[r2SCAN+rVV10] Cs2Rh2NpS6 in C2/m: distance to the next valence band of its spin = 0.09 eV